DFT results

Formula	Symmetry	Case	Functional	Remark	Result
tetragonal Ga$_{2}$La$_{4}$O	I4/mmm	-	PBEsol	-	C33 75.73 GPa; C44 9.06 GPa; Poisson's ratio ν$_{H}$ in the Hill approximation 0.354; polycrystalline P-wave velocity 3.705 km/s; transverse elastic wave velocity in the polycrystal 1.761 km/s; θ$_{D}$ from elastic constants 197.9 K
hexagonal PdTiGe	P$\bar{6}$m2	-	PBEsol	-	C33 224.8 GPa; C44 60.56 GPa; Poisson's ratio ν$_{H}$ in the Hill approximation 0.324; polycrystalline P-wave velocity 5.492 km/s; transverse elastic wave velocity in the polycrystal 2.802 km/s; θ$_{D}$ from elastic constants 378.6 K
HfZr7C4P	R3m	-	PBEsol	-	C33 207.9 GPa; C44 70.75 GPa; Poisson's ratio ν$_{H}$ in the Hill approximation 0.235; polycrystalline P-wave velocity 6.169 km/s; transverse elastic wave velocity in the polycrystal 3.630 km/s; θ$_{D}$ from elastic constants 467.9 K
trigonal Sc$_{4}$Sb$_{2}$SiP	P$\bar{3}$m1	-	PBEsol	-	C33 132.7 GPa; C44 70.59 GPa; Poisson's ratio ν$_{H}$ in the Hill approximation 0.304; polycrystalline P-wave velocity 5.265 km/s; transverse elastic wave velocity in the polycrystal 2.793 km/s; θ$_{D}$ from elastic constants 334.1 K
rhombohedral Mo$_{2}$Ru$_{2}$Nb$_{3}$	R$\bar{3}$m	-	PBEsol	-	C33 367.2 GPa; C44 103.7 GPa; Poisson's ratio ν$_{H}$ in the Hill approximation 0.323; polycrystalline P-wave velocity 6.094 km/s; transverse elastic wave velocity in the polycrystal 3.114 km/s; θ$_{D}$ from elastic constants 415.7 K
Sc4Ir3	R-3m	-	r2SCAN	-	C33 185.0 GPa; C44 63.59 GPa; Poisson's ratio ν$_{H}$ in the Hill approximation 0.329; polycrystalline P-wave velocity 4.638 km/s; transverse elastic wave velocity in the polycrystal 2.341 km/s; θ$_{D}$ from elastic constants 295.0 K
YPd2In3	P6/mmm	-	PBEsol	-	C33 198.4 GPa; C44 54.19 GPa; Poisson's ratio ν$_{H}$ in the Hill approximation 0.306; polycrystalline P-wave velocity 4.343 km/s; transverse elastic wave velocity in the polycrystal 2.295 km/s; θ$_{D}$ from elastic constants 278.0 K
Mg2Y3Tl	P-3m1	-	PBEsol	-	C33 115.8 GPa; C44 24.45 GPa; Poisson's ratio ν$_{H}$ in the Hill approximation 0.269; polycrystalline P-wave velocity 4.025 km/s; transverse elastic wave velocity in the polycrystal 2.262 km/s; θ$_{D}$ from elastic constants 252.4 K
tetragonal Li$_{2}$CsBr$_{3}$	P$\bar{4}$m2	-	r2SCAN	-	C33 24.74 GPa; C44 12.27 GPa; Poisson's ratio ν$_{H}$ in the Hill approximation 0.291; polycrystalline P-wave velocity 2.952 km/s; transverse elastic wave velocity in the polycrystal 1.603 km/s; θ$_{D}$ from elastic constants 171.3 K
rhombohedral lutetium oxyfluoride	R$\bar{3}$m	-	r2SCAN	-	C33 227.9 GPa; C44 91.32 GPa; Poisson's ratio ν$_{H}$ in the Hill approximation 0.304; polycrystalline P-wave velocity 5.228 km/s; transverse elastic wave velocity in the polycrystal 2.776 km/s; θ$_{D}$ from elastic constants 399.2 K
PbZrO3	R-3	-	r2SCAN	-	C33 14.62 GPa; C44 16.27 GPa; Poisson's ratio ν$_{H}$ in the Hill approximation 0.242; polycrystalline P-wave velocity 3.238 km/s; transverse elastic wave velocity in the polycrystal 1.888 km/s; θ$_{D}$ from elastic constants 241.4 K
rhombohedral thallium hexafluoroantimonate	R$\bar{3}$m	started as R-3m	PBEsol	-	C33 33.90 GPa; C44 5.01 GPa; Poisson's ratio ν$_{H}$ in the Hill approximation 0.336; polycrystalline P-wave velocity 2.298 km/s; transverse elastic wave velocity in the polycrystal 1.141 km/s; θ$_{D}$ from elastic constants 149.1 K
tetragonal Al$_{2}$CoIr$_{2}$HfTi$_{2}$	P$\bar{4}$m2	-	PBEsol	-	C33 195.3 GPa; C44 109.9 GPa; Poisson's ratio ν$_{H}$ in the Hill approximation 0.350; polycrystalline P-wave velocity 4.990 km/s; transverse elastic wave velocity in the polycrystal 2.396 km/s; θ$_{D}$ from elastic constants 328.1 K
tetragonal Al$_{5}$Ni$_{2}$Co$_{2}$Rh	P4/mmm	-	r2SCAN	-	C33 264.8 GPa; C44 142.9 GPa; Poisson's ratio ν$_{H}$ in the Hill approximation 0.270; polycrystalline P-wave velocity 7.075 km/s; transverse elastic wave velocity in the polycrystal 3.974 km/s; θ$_{D}$ from elastic constants 577.1 K
Mn5C3	I4/mcm	-	PBEsol	-	C33 541.5 GPa; C44 103.6 GPa; Poisson's ratio ν$_{H}$ in the Hill approximation 0.316; polycrystalline P-wave velocity 8.539 km/s; transverse elastic wave velocity in the polycrystal 4.427 km/s; θ$_{D}$ from elastic constants 738.0 K
WMoS4	P-6m2	-	rev-vdW-DF2	-	C33 52.72 GPa; C44 17.23 GPa; Poisson's ratio ν$_{H}$ in the Hill approximation 0.211
tetragonal AgCsC$_{2}$	P4$_{2}$/mmc	-	PBEsol	-	C33 13.10 GPa; C44 2.07 GPa; Poisson's ratio ν$_{H}$ in the Hill approximation 0.306
RaP2O6	P-31m	-	PBEsol	-	C33 236.8 GPa; C44 47.52 GPa; Poisson's ratio ν$_{H}$ in the Hill approximation 0.273; polycrystalline P-wave velocity 6.479 km/s; transverse elastic wave velocity in the polycrystal 3.622 km/s; θ$_{D}$ from elastic constants 522.2 K
trigonal W$_{3}$HfSe$_{5}$Te$_{3}$	P3m1	-	rVV10	-	C33 47.25 GPa; C44 13.30 GPa; Poisson's ratio ν$_{H}$ in the Hill approximation 0.255
Zn2HfSiO6	R3	-	r2SCAN	doubtful: two programs disagree under PBEsol	C33 300.1 GPa; Poisson's ratio ν$_{H}$ in the Hill approximation 0.290; polycrystalline P-wave velocity 7.247 km/s
RbMgLiTe2	I-4m2	-	PBEsol	-	C33 31.82 GPa; C44 6.97 GPa; Poisson's ratio ν$_{H}$ in the Hill approximation 0.272; polycrystalline P-wave velocity 2.917 km/s; transverse elastic wave velocity in the polycrystal 1.633 km/s; θ$_{D}$ from elastic constants 171.9 K
trigonal Cd$_{2}$SrP$_{2}$	P$\bar{3}$m1	-	r2SCAN	-	C33 98.31 GPa; C44 33.73 GPa; Poisson's ratio ν$_{H}$ in the Hill approximation 0.241; polycrystalline P-wave velocity 4.606 km/s; transverse elastic wave velocity in the polycrystal 2.692 km/s; θ$_{D}$ from elastic constants 308.0 K
tetragonal Al$_{4}$Co$_{3}$Ag	P4/mmm	-	r2SCAN	-	C33 167.9 GPa; C44 97.23 GPa; Poisson's ratio ν$_{H}$ in the Hill approximation 0.286; polycrystalline P-wave velocity 6.352 km/s; transverse elastic wave velocity in the polycrystal 3.475 km/s; θ$_{D}$ from elastic constants 497.5 K
Hf2Pd2GaBi	P-4m2	-	r2SCAN	-	C33 189.1 GPa; C44 63.86 GPa; Poisson's ratio ν$_{H}$ in the Hill approximation 0.316; polycrystalline P-wave velocity 4.230 km/s; transverse elastic wave velocity in the polycrystal 2.193 km/s; θ$_{D}$ from elastic constants 266.4 K
La2PdNiPb2	P-6m2	-	HSE06	-	C33 67.63 GPa; C44 40.12 GPa; Poisson's ratio ν$_{H}$ in the Hill approximation 0.319; polycrystalline P-wave velocity 3.376 km/s; transverse elastic wave velocity in the polycrystal 1.741 km/s; θ$_{D}$ from elastic constants 198.7 K
tetragonal BaSr$_{5}$	P4/mmm	on the lattice of Sr5Ca	PBEsol	-	C33 18.73 GPa; C44 15.36 GPa; Poisson's ratio ν$_{H}$ in the Hill approximation 0.274
Ta2Pd2AlIn	P-4m2	-	r2SCAN	-	C33 232.7 GPa; C44 81.54 GPa; Poisson's ratio ν$_{H}$ in the Hill approximation 0.309; polycrystalline P-wave velocity 4.923 km/s; transverse elastic wave velocity in the polycrystal 2.586 km/s; θ$_{D}$ from elastic constants 322.9 K
tetragonal NiIr$_{2}$W$_{3}$	P4/mmm	-	PBEsol	-	C33 497.4 GPa; C44 215.7 GPa; Poisson's ratio ν$_{H}$ in the Hill approximation 0.284; polycrystalline P-wave velocity 5.353 km/s; transverse elastic wave velocity in the polycrystal 2.940 km/s; θ$_{D}$ from elastic constants 403.3 K
trigonal YCa$_{2}$Se$_{3}$	P$\bar{3}$m1	-	HSE06	-	C33 101.5 GPa; C44 50.35 GPa; Poisson's ratio ν$_{H}$ in the Hill approximation 0.231; polycrystalline P-wave velocity 5.037 km/s; transverse elastic wave velocity in the polycrystal 2.980 km/s; θ$_{D}$ from elastic constants 335.8 K
Sc3Ga2N5	I-4m2	on the lattice of In3Ga2N5	PBEsol	-	C33 189.8 GPa; C44 70.42 GPa; Poisson's ratio ν$_{H}$ in the Hill approximation 0.305; polycrystalline P-wave velocity 7.021 km/s; transverse elastic wave velocity in the polycrystal 3.717 km/s; θ$_{D}$ from elastic constants 516.5 K
Pt2AgIn4	R-3m	on the lattice of Ni2AgIn4	r2SCAN	-	C33 232.4 GPa; C44 46.78 GPa; Poisson's ratio ν$_{H}$ in the Hill approximation 0.441
Ruddlesden-Popper Ba2ZrO4	I4/mmm	-	PBEsol	-	C33 203.2 GPa; C44 44.44 GPa; Poisson's ratio ν$_{H}$ in the Hill approximation 0.287; polycrystalline P-wave velocity 5.657 km/s; transverse elastic wave velocity in the polycrystal 3.093 km/s; θ$_{D}$ from elastic constants 402.8 K